Calculated properties

MnFeCo (P3m1, No. 156) by PET-OMat-S (machine-learned potential) => volume per atom 10.3 Å³/atom